| crystal | symmetry | system | theory | E$_f$ (unrelaxed) [eV] | change in net magnetic moment [μB] |
|---|---|---|---|---|---|
| CaCuIn2 | Cmcm | neutral Ca vacancy, Ca-rich | DFT (r2SCAN) | 2.30 | 0.0 |
| Cu$_3$Ti$_2$ | P4/nmm, #129 | neutral vacancy on the Cu sublattice, Wyckoff position 2c at (0.25, 0.25, 0.46), Cu-rich limit | DFT (r2SCAN) | 1.50 | 0.1 |